First-principles data

r²SCAN run on ordered ScP0.5Sb0.5 (P63/mmc, hexagonal), in the unit cell of Sc2PBi finished: bulk modulus = 75 GPa